{"formula": "one absorbed water molecule (undissociated or split into a hydroxyl pair) in an amorphous oxide with cation ratio In:Ga:Zn = 1:2:1", "xc": "HSE06 (relaxed in HSE06)", "remark": "a learned potential made the glass; not checked against measurements, and a related check on crystals missed", "standard deviation over sites beside voids of the energy as two hydroxyls less that as the whole molecule [eV]": 0.25}